Relaxed structures from a DFT study of the Zn vacancy at the threading screw (c-type) dislocation in ZnO (P63mc)

They can include metastable forms and reference structures, such as a clean host or a free molecule. Learned potentials proposed many of the starting structures, and made any amorphous part.

The defect in the dipole's cell (O336Zn335), relaxed in r2SCAN:
671
Lattice="17.7143 -19.567 2.6031 20.9673 19.567 -2.603 0 0 10.4225" pbc="T T T"
O 27.638 12.121 -1.476
O 18.018 12.13 -1.384
O 16.405 14.911 -1.355
O 21.21 12.14 -1.251
O 24.428 12.137 -1.285
Zn 14.747 10.252 -1.068
O 19.58 14.977 -1.131
O 22.811 14.96 -1.08
Zn 16.387 7.488 -0.858
Zn 27.69 10.237 -0.904
Zn 26.071 7.443 -0.781
Zn 17.988 10.258 -0.787
Zn 16.349 13.019 -0.841
O 21.17 17.77 -0.797
Zn 19.601 7.45 -0.672
Zn 21.212 10.256 -0.67
Zn 24.451 10.251 -0.71
Zn 26.076 13.041 -0.692
Zn 24.47 4.641 -0.557
Zn 17.985 4.656 -0.587
Zn 22.84 7.449 -0.646
Zn 19.582 13.068 -0.629
Zn 22.826 13.051 -0.58
Zn 21.224 4.658 -0.493
Zn 17.926 15.854 -0.503
Zn 21.188 15.841 -0.374
O 35.621 1.879 -0.195
O 5.12 4.657 -0.097
Zn 27.646 -0.904 0.141
Zn 1.86 0.897 0.125
Zn 5.1 0.888 0.114
O 8.296 4.777 0.092
Zn 14.599 -0.894 0.182
Zn 8.302 0.845 0.201
Zn 37.296 0.891 0.185
O 9.759 2.125 0.182
O 32.308 1.826 0.345
O 34.04 4.646 0.277
Zn 34.056 0.831 0.397
O 9.989 7.469 0.415
Zn 16.346 -3.668 0.515
Zn 26.057 -3.673 0.491
Zn 6.721 3.667 0.511
O 11.447 -4.649 0.628
O 11.641 4.65 0.605
O 11.596 10.281 0.554
O 30.951 -4.66 0.674
Zn 30.791 -1.38 0.655
O 30.816 4.632 0.739
Zn 11.532 1.541 0.761
O 13.21 7.476 0.783
Zn 27.619 -6.536 0.908
Zn 29.164 -3.857 0.937
Zn 13.127 -3.594 0.863
Zn 9.822 3.924 0.93
Zn 8.279 6.586 0.856
O 29.237 7.444 0.925
O 14.802 10.297 0.914
O 8.268 -4.617 1.104
O 32.635 -1.942 1.129
O 29.175 1.845 1.12
O 13.439 1.994 1.085
Zn 32.521 3.68 1.059
O 14.831 4.7 1.135
O 16.42 7.482 1.122
O 27.624 10.242 1.077
O 16.376 13.152 1.135
O 9.947 -1.715 1.212
O 27.601 4.652 1.165
Zn 11.535 6.532 1.216
O 26.012 7.451 1.198
O 18.006 10.306 1.192
Zn 11.559 -6.503 1.254
Zn 30.853 -6.518 1.312
O 22.816 7.449 1.335
O 19.604 7.451 1.308
O 21.206 10.282 1.309
O 24.414 10.279 1.27
O 26.024 13.09 1.292
Zn 9.944 -9.331 1.397
O 5.079 -4.615 1.421
O 17.991 4.615 1.394
O 24.43 4.616 1.426
Zn 30.908 6.496 1.372
Zn 13.133 9.351 1.378
O 19.593 13.123 1.35
O 22.805 13.096 1.399
Zn 9.964 -3.693 1.52
O 21.211 4.621 1.489
Zn 14.72 12.162 1.548
O 17.95 15.946 1.475
Zn 8.34 -6.516 1.627
O 6.69 -1.814 1.596
Zn 30.927 1.128 1.567
O 26.079 1.797 1.61
Zn 29.28 3.749 1.626
Zn 29.295 9.31 1.552
O 21.178 15.904 1.605
Zn 32.419 -3.778 1.703
O 16.356 1.769 1.657
O 19.597 1.804 1.732
O 22.843 1.804 1.731
Zn 13.145 3.83 1.655
Zn 27.674 6.535 1.721
Zn 14.749 6.593 1.652
Zn 16.355 9.363 1.705
O 3.463 -1.808 1.764
O 35.599 -1.761 1.766
Zn 26.046 9.318 1.811
Zn 27.652 12.081 1.762
Zn 17.941 12.17 1.846
Zn 16.246 15.008 1.835
Zn 17.966 6.525 1.899
Zn 24.443 6.518 1.946
Zn 19.577 9.336 1.894
Zn 22.816 9.329 1.931
Zn 24.429 12.129 1.947
Zn 6.742 -3.746 2.018
O 21.209 -0.985 2.049
Zn 16.334 3.723 1.99
Zn 26.08 3.724 2.03
Zn 21.204 6.527 2.003
Zn 21.181 12.139 1.979
O 17.93 -0.997 2.073
O 24.474 -0.992 2.056
O 27.696 -1.006 2.126
O 1.861 0.977 2.11
O 5.122 0.981 2.103
Zn 19.524 14.95 2.106
Zn 22.794 14.921 2.15
Zn 3.481 -3.736 2.192
O 14.562 -1.053 2.219
Zn 27.741 0.946 2.234
O 8.348 1.011 2.204
O 37.285 0.982 2.169
Zn 19.583 3.732 2.166
Zn 22.832 3.728 2.174
O 19.579 -3.757 2.35
Zn 8.241 -0.926 2.29
Zn 11.042 -0.639 2.275
Zn 14.638 0.954 2.281
O 22.841 -3.754 2.353
O 30.743 -0.674 2.399
Zn 17.968 0.944 2.443
Zn 24.482 0.947 2.423
O 34.001 0.977 2.388
Zn 21.134 17.705 2.42
O 19.58 -14.915 2.464
O 21.207 -6.528 2.541
O 16.322 -3.759 2.495
O 26.099 -3.746 2.482
Zn 1.841 -0.955 2.518
Zn 5.096 -0.961 2.459
Zn 33.835 -1.039 2.46
Zn 37.238 -0.963 2.53
Zn 21.221 0.946 2.463
O 6.747 3.758 2.502
O 16.319 -14.918 2.583
O 21.207 -12.117 2.61
O 19.585 -9.327 2.642
O 17.963 -6.535 2.607
O 24.464 -6.526 2.628
O 17.959 -12.133 2.654
O 24.425 -12.066 2.722
O 22.822 -9.302 2.665
O 11.54 1.121 2.709
O 14.712 -12.127 2.85
O 16.345 -9.347 2.768
O 26.081 -9.305 2.848
O 14.721 -6.578 2.822
Zn 16.297 -1.811 2.845
Zn 19.577 -1.832 2.779
Zn 22.841 -1.827 2.781
Zn 3.49 1.826 2.828
O 8.348 6.576 2.833
O 27.7 -6.501 2.889
O 13.074 -3.802 2.852
O 29.318 -3.709 2.883
Zn 26.082 -1.806 2.874
Zn 6.709 1.827 2.925
O 9.947 3.853 2.883
Zn 21.204 -15.888 3.013
O 13.099 -9.327 3.038
Zn 21.21 -4.621 3.04
Zn 35.692 1.787 2.995
O 32.479 3.741 3.045
Zn 17.972 -15.887 3.053
Zn 17.978 -4.625 3.111
Zn 24.448 -4.614 3.107
Zn 29.284 -1.74 3.116
Zn 5.099 4.641 3.123
Zn 19.596 -13.083 3.202
Zn 22.813 -13.075 3.237
O 11.477 -12.128 3.167
Zn 19.6 -7.441 3.222
Zn 22.819 -7.418 3.239
O 11.485 -6.513 3.236
Zn 9.812 1.924 3.23
O 11.598 6.501 3.199
Zn 14.749 -15.9 3.25
Zn 16.369 -13.086 3.322
Zn 17.993 -10.274 3.314
Zn 21.207 -10.256 3.265
O 30.92 -6.453 3.294
Zn 14.774 -4.677 3.318
Zn 24.412 -10.213 3.377
O 9.88 -9.319 3.378
Zn 16.391 -7.466 3.355
Zn 26.038 -7.419 3.417
Zn 27.638 -4.595 3.395
Zn 13.188 -1.937 3.41
Zn 8.251 4.691 3.396
O 30.85 6.479 3.354
O 13.203 9.301 3.358
Zn 14.767 -10.267 3.508
O 9.755 -3.839 3.491
O 30.792 1.321 3.5
Zn 32.641 1.844 3.542
Zn 34.16 4.642 3.504
O 29.241 9.294 3.534
O 14.815 12.117 3.524
Zn 13.153 -13.078 3.589
Zn 27.643 -10.225 3.632
O 8.242 -6.552 3.609
O 13.142 3.59 3.625
O 29.181 3.756 3.607
O 14.786 6.463 3.627
Zn 9.925 7.463 3.632
Zn 13.163 -7.455 3.657
Zn 29.246 -7.406 3.734
O 32.449 -3.483 3.687
O 27.617 6.515 3.702
O 16.405 9.294 3.682
O 27.619 12.101 3.742
Zn 11.549 -10.269 3.818
Zn 11.537 -4.624 3.824
O 26.016 9.311 3.791
Zn 11.541 10.282 3.785
O 18.006 12.131 3.823
O 16.402 14.965 3.812
Zn 30.807 -4.582 3.891
Zn 11.474 4.646 3.859
O 17.998 6.467 3.879
O 24.42 6.475 3.928
O 19.608 9.301 3.872
O 22.815 9.309 3.911
O 24.421 12.143 3.927
Zn 9.943 -7.46 4.025
O 6.661 -3.652 4.009
O 11.336 -1.386 3.979
O 16.374 3.645 3.969
O 26.031 3.644 4.015
Zn 30.932 4.6 3.958
O 21.211 6.482 3.982
Zn 13.121 7.45 4.029
O 21.203 12.14 3.96
O 19.595 3.673 4.145
Zn 14.744 10.256 4.145
O 19.574 14.977 4.09
O 22.81 14.965 4.132
O 3.439 -3.673 4.173
O 27.658 0.804 4.237
O 22.817 3.668 4.153
Zn 29.308 7.425 4.151
O 8.158 -0.798 4.271
O 14.626 0.836 4.283
Zn 12.795 1.728 4.338
Zn 14.692 4.615 4.328
Zn 16.348 7.44 4.349
Zn 27.68 10.219 4.317
Zn 16.347 13.074 4.332
Zn 8.259 -4.765 4.384
Zn 9.541 -2.143 4.362
O 5.029 -0.881 4.441
O 33.84 -0.864 4.445
O 17.951 0.886 4.421
O 21.212 0.889 4.443
O 24.453 0.87 4.406
Zn 29.216 1.955 4.381
Zn 27.654 4.691 4.416
Zn 26.049 7.456 4.438
Zn 17.968 10.255 4.414
O 21.17 17.777 4.405
O 1.803 -0.892 4.499
O 37.213 -0.884 4.511
Zn 19.581 7.444 4.535
Zn 21.2 10.255 4.539
Zn 24.438 10.259 4.503
Zn 26.069 13.051 4.521
Zn 5.078 -4.653 4.646
Zn 17.944 4.639 4.625
Zn 22.825 7.449 4.565
Zn 19.571 13.065 4.579
Zn 22.817 13.055 4.631
Zn 24.452 4.64 4.655
Zn 21.206 4.651 4.716
Zn 17.921 15.874 4.701
O 16.36 -1.88 4.835
O 19.617 -1.876 4.762
O 22.901 -1.872 4.765
Zn 32.048 -1.816 4.8
Zn 26.105 1.841 4.843
O 3.494 1.872 4.811
Zn 16.257 1.853 4.788
Zn 21.186 15.848 4.829
Zn 6.651 -1.874 4.916
O 26.241 -1.853 4.861
Zn 35.516 -1.835 4.922
O 6.793 1.863 4.911
Zn 19.576 1.868 4.95
O 17.962 -15.818 5.034
O 21.213 -15.816 4.995
O 21.241 -4.643 5.022
Zn 3.431 -1.877 5
Zn 22.846 1.861 4.955
O 35.608 1.852 4.988
O 17.974 -4.652 5.093
O 24.527 -4.63 5.093
O 29.735 -1.814 5.051
O 5.14 4.648 5.107
O 14.715 -15.834 5.231
O 19.597 -13.035 5.182
O 22.839 -13.02 5.219
O 21.224 -10.229 5.246
O 19.603 -7.44 5.203
O 22.861 -7.417 5.22
O 10.114 1.886 5.161
O 16.344 -13.044 5.304
O 17.984 -10.259 5.294
O 16.379 -7.492 5.334
O 14.789 -4.775 5.299
Zn 17.996 -0.895 5.293
Zn 21.255 -0.907 5.274
Zn 24.547 -0.906 5.284
Zn 27.951 -0.906 5.312
Zn 1.861 0.9 5.339
Zn 5.127 0.891 5.331
O 24.467 -10.202 5.356
O 26.124 -7.412 5.396
O 27.826 -4.591 5.37
O 13.323 -2.124 5.386
Zn 14.787 -0.852 5.399
Zn 8.469 0.887 5.409
Zn 37.286 0.881 5.406
O 8.396 4.658 5.366
Zn 17.958 -17.744 5.467
O 14.726 -10.25 5.49
O 32.392 1.879 5.535
O 34.049 4.652 5.488
O 13.112 -13.04 5.57
O 27.707 -10.236 5.61
O 13.096 -7.464 5.642
Zn 19.614 -3.679 5.582
Zn 22.866 -3.678 5.58
Zn 34.056 0.81 5.574
O 10 7.455 5.613
Zn 19.595 -14.939 5.696
O 29.346 -7.438 5.713
Zn 16.371 -3.668 5.707
Zn 26.121 -3.646 5.717
Zn 6.734 3.666 5.741
Zn 16.373 -14.949 5.814
Zn 21.207 -12.11 5.842
O 11.491 -10.272 5.8
Zn 17.996 -6.484 5.833
Zn 21.222 -6.472 5.774
O 11.439 -4.647 5.823
O 11.627 4.645 5.832
O 11.596 10.263 5.765
Zn 17.993 -12.137 5.887
Zn 19.603 -9.297 5.874
Zn 22.818 -9.27 5.901
Zn 24.461 -6.456 5.862
O 31.017 -4.634 5.87
Zn 24.404 -12.075 5.966
Zn 16.397 -9.34 6.005
O 9.871 -7.469 6.01
Zn 11.547 -1.542 5.97
O 30.824 4.617 5.951
O 13.197 7.45 6.007
Zn 14.779 -12.127 6.08
Zn 26.052 -9.268 6.076
Zn 14.809 -6.58 6.073
Zn 27.693 -6.429 6.103
Zn 13.262 -3.922 6.137
Zn 29.381 -3.514 6.051
Zn 9.948 3.593 6.075
Zn 8.328 6.504 6.051
O 29.239 7.448 6.134
O 14.803 10.267 6.125
Zn 13.159 -9.333 6.268
O 9.636 -1.993 6.306
O 29.184 1.821 6.348
Zn 32.542 3.702 6.31
O 14.808 4.615 6.302
O 16.405 7.446 6.326
O 27.644 10.275 6.297
O 16.428 13.06 6.316
Zn 11.556 -12.145 6.4
Zn 11.547 -6.527 6.439
O 8.244 -4.696 6.361
O 13.133 1.713 6.411
O 27.625 4.639 6.395
O 26.027 7.456 6.417
O 18.016 10.259 6.394
Zn 30.861 -6.465 6.536
Zn 30.965 1.074 6.519
Zn 11.519 6.502 6.451
O 19.611 7.438 6.516
O 22.826 7.444 6.546
O 21.218 10.272 6.52
O 24.428 10.28 6.482
O 26.046 13.101 6.502
Zn 9.947 -9.341 6.609
O 5.075 -4.605 6.627
O 17.992 4.616 6.61
O 24.444 4.61 6.637
Zn 30.908 6.49 6.573
Zn 13.133 9.328 6.587
O 19.614 13.1 6.561
O 22.826 13.092 6.61
O 32.418 -1.723 6.698
Zn 13.114 3.692 6.719
O 21.221 4.616 6.698
Zn 14.741 12.135 6.739
O 18.004 15.932 6.694
O 16.386 1.809 6.787
O 26.106 1.767 6.832
Zn 14.737 6.515 6.824
Zn 29.303 9.315 6.763
O 21.223 15.898 6.809
Zn 8.327 -6.588 6.876
Zn 9.934 -3.827 6.875
Zn 32.442 -3.657 6.882
O 6.715 -1.769 6.891
O 35.632 -1.752 6.916
O 19.61 1.806 6.934
O 22.86 1.798 6.939
Zn 29.301 3.731 6.865
Zn 27.685 6.532 6.941
Zn 16.355 9.328 6.905
O 3.465 -1.799 6.983
Zn 26.068 9.331 7.023
Zn 17.967 6.526 7.108
Zn 19.595 9.318 7.104
Zn 22.832 9.325 7.141
Zn 17.983 12.108 7.058
Zn 16.396 14.853 7.091
Zn 6.739 -3.723 7.219
Zn 16.334 3.742 7.21
Zn 26.09 3.705 7.235
Zn 21.214 6.521 7.212
Zn 24.454 6.515 7.156
Zn 21.208 12.127 7.19
Zn 24.457 12.133 7.156
O 27.935 -1.083 7.32
O 17.974 -0.989 7.282
O 21.251 -0.988 7.259
O 24.55 -1.003 7.269
O 1.864 0.984 7.322
O 5.144 0.994 7.316
Zn 19.585 14.925 7.308
Zn 3.481 -3.729 7.408
O 14.744 -1.016 7.401
Zn 27.759 0.895 7.449
O 8.509 1.048 7.446
O 37.27 0.995 7.389
Zn 19.59 3.732 7.369
Zn 22.842 3.723 7.383
Zn 22.836 14.916 7.36
O 17.927 -17.697 7.45
Zn 8.439 -0.959 7.508
Zn 12.03 0.644 7.476
Zn 14.835 0.922 7.486
O 19.604 -3.756 7.564
O 22.869 -3.759 7.56
Zn 33.966 -0.906 7.57
Zn 24.492 0.938 7.641
Zn 17.982 0.954 7.637
O 33.993 1.07 7.574
Zn 21.226 17.69 7.641
O 19.583 -14.921 7.677
O 16.345 -3.76 7.698
O 26.137 -3.759 7.692
Zn 37.246 -0.954 7.741
Zn 1.84 -0.95 7.728
Zn 5.103 -0.947 7.683
Zn 21.232 0.945 7.669
O 6.757 3.755 7.721
O 16.312 -14.93 7.796
O 21.217 -12.126 7.822
O 17.972 -6.542 7.815
O 21.22 -6.534 7.753
O 24.474 -6.526 7.839
O 17.961 -12.14 7.867
O 24.462 -12.111 7.943
O 19.591 -9.333 7.854
O 22.837 -9.318 7.878
O 11.549 -1.121 7.911
O 16.35 -9.349 7.984
O 29.412 -3.702 8.041
Zn 19.619 -1.828 7.993
Zn 22.893 -1.83 7.981
Zn 26.199 -1.812 8.026
Zn 3.502 1.831 8.033
O 8.358 6.574 8.027
O 14.716 -12.124 8.061
O 26.086 -9.314 8.054
O 14.742 -6.572 8.051
O 27.721 -6.514 8.079
O 13.14 -3.855 8.09
Zn 16.386 -1.828 8.116
Zn 6.779 1.808 8.076
O 10.002 3.798 8.065
Zn 21.214 -15.887 8.223
O 13.101 -9.325 8.248
Zn 35.678 1.806 8.24
Zn 17.972 -15.891 8.264
Zn 18.003 -4.632 8.312
Zn 21.237 -4.623 8.25
Zn 24.481 -4.611 8.325
O 32.455 3.7 8.29
Zn 5.108 4.627 8.344
Zn 19.601 -13.087 8.415
O 11.48 -12.126 8.383
Zn 19.611 -7.445 8.433
Zn 22.834 -7.428 8.448
O 11.487 -6.5 8.423
Zn 13.276 -1.923 8.427
Zn 29.46 -1.769 8.437
O 30.772 1.037 8.421
O 11.594 6.509 8.433
Zn 14.742 -15.925 8.46
Zn 16.368 -13.095 8.533
Zn 22.825 -13.084 8.451
Zn 17.999 -10.281 8.529
Zn 21.215 -10.262 8.477
O 30.923 -6.484 8.52
Zn 27.723 -4.59 8.538
Zn 8.306 4.677 8.533
Zn 24.432 -10.243 8.581
O 9.884 -9.301 8.591
Zn 16.41 -7.473 8.581
Zn 26.057 -7.42 8.611
Zn 14.84 -4.684 8.603
Zn 9.885 1.935 8.627
O 30.844 6.469 8.557
O 13.202 9.311 8.568
Zn 14.769 -10.266 8.724
O 13.317 3.836 8.69
Zn 34.144 4.62 8.717
O 29.244 9.291 8.744
O 14.819 12.111 8.723
Zn 13.159 -13.074 8.806
Zn 27.643 -10.245 8.838
O 9.943 -3.589 8.845
Zn 32.532 1.779 8.761
O 29.223 3.644 8.842
O 14.835 6.549 8.806
Zn 13.164 -7.451 8.859
Zn 29.246 -7.424 8.945
O 8.296 -6.463 8.852
O 32.604 -3.761 8.861
O 27.636 6.479 8.919
Zn 9.918 7.453 8.853
O 16.422 9.326 8.886
Zn 11.55 -10.264 9.032
Zn 11.539 4.624 9.029
O 26.031 9.305 9.001
Zn 11.53 10.258 8.995
Zn 11.612 -4.641 9.075
Zn 30.844 -4.606 9.104
O 18.014 6.48 9.091
O 24.431 6.474 9.136
O 19.62 9.303 9.085
O 22.824 9.308 9.122
O 6.706 -3.648 9.198
O 31.086 -1.005 9.196
O 11.734 1.377 9.186
O 16.407 3.649 9.201
O 26.039 3.639 9.216
Zn 30.922 4.601 9.178
O 21.224 6.485 9.192
Zn 13.134 7.457 9.222
Zn 9.963 -7.445 9.257
O 3.48 -3.675 9.387
O 27.655 0.768 9.441
O 19.619 3.675 9.35
O 22.83 3.673 9.362
Zn 29.309 7.425 9.367
O 8.462 -0.843 9.509
O 14.905 0.792 9.467
Zn 6.731 -7.436 9.571
Zn 8.392 -4.612 9.552
Zn 32.766 -1.99 9.556
Zn 10.303 -1.729 9.56
O 34.237 -0.747 9.589
O 18.028 0.875 9.618
O 21.233 0.886 9.649
O 24.453 0.875 9.619
Zn 29.353 1.797 9.567
Zn 13.526 2.141 9.562
Zn 27.694 4.636 9.611
Zn 14.813 4.763 9.581
O 1.877 -0.895 9.709
O 5.133 -0.892 9.662
O 37.337 -0.878 9.723
Zn 5.135 -4.639 9.858
Zn 6.83 -1.856 10.019
O 19.569 -1.879 9.975
O 22.83 -1.885 9.963
O 26.063 -1.907 10.008
Zn 26.119 1.846 10.045
O 3.483 1.876 10.016
O 16.274 -1.868 10.102
O 6.729 1.877 10.067
Zn 16.414 1.87 10.105
O 17.961 -15.812 10.243
O 21.216 -15.811 10.203
O 21.204 -4.651 10.231
Zn 3.514 -1.875 10.202
Zn 35.709 -1.869 10.208
Zn 19.621 1.878 10.171
Zn 22.854 1.871 10.17
O 24.462 -4.657 10.306
O 17.936 -4.65 10.296
O 14.714 -15.821 10.439
O 19.588 -13.032 10.393
O 22.831 -13.034 10.43
O 19.578 -7.44 10.413
O 22.83 -7.434 10.428
O 29.141 -2.137 10.443
O 12.949 -1.893 10.358
O 16.339 -13.037 10.513
O 17.964 -10.245 10.507
O 21.207 -10.235 10.456
O 27.661 -4.748 10.519
Zn 17.944 -0.897 10.51
Zn 21.206 -0.907 10.485
Zn 24.45 -0.905 10.49
O 24.443 -10.228 10.559
O 16.334 -7.454 10.558
O 26.065 -7.472 10.592
O 14.679 -4.66 10.574
Zn 17.956 -17.739 10.674
O 14.716 -10.25 10.704
O 13.103 -13.054 10.785
O 27.695 -10.248 10.821
O 13.079 -7.458 10.84
Zn 19.583 -3.683 10.79
Zn 22.825 -3.682 10.793
Zn 19.596 -14.937 10.906
O 29.317 -7.458 10.93
Zn 16.371 -14.942 11.023
O 11.486 -10.271 11.013
Zn 17.977 -6.479 11.05
Zn 21.202 -6.478 10.983
Zn 17.985 -12.127 11.097
Zn 21.204 -12.116 11.052
Zn 19.592 -9.297 11.085
Zn 22.807 -9.284 11.107
Zn 24.431 -6.479 11.067
Zn 24.405 -12.101 11.165
Zn 16.375 -9.314 11.213
O 9.88 -7.455 11.235
Zn 14.769 -12.129 11.291
Zn 26.024 -9.312 11.288
Zn 14.752 -6.502 11.268
Zn 13.153 -9.32 11.478
Zn 11.548 -12.147 11.607
O 17.939 -17.688 12.657
